DFT results

Li₈Tc₆O₂₅ (lithium technetium oxide) (space group P1), element: Li, temperature: 600, vacancies: 2 | PET-MAD corrected by r²SCAN, by classical dynamics (remark: an upper limit) | log10 of the Li tracer diffusion coefficient (or its upper bound) at 600 K with 2% Li vacancies, from MD with a DFT-corrected potential -6.05 cm²/s | log₁₀ Li-ion conductivity (or upper bound) at 600 K with 2% Li vacancies from MD with a DFT-corrected potential -1.41 S/cm